Calculated properties

Compound	Theory	Shortest O–Ir bond length between adsorbate and surface [angstrom]	Shortest C–Ir bond length between adsorbate and surface [angstrom]	Shortest Si–Ir bond length between adsorbate and surface [angstrom]	Longest C-C bond length in the adsorbate [angstrom]	Longest intra-adsorbate C-O bond length [angstrom]	O–Si bond distance in the adsorbate [angstrom]
SiHOC(CH3)(CHC(CH3)(O)) on Ir(211)	rev-vdW-DF2	2.09	2.16	2.34	1.51	1.40	1.68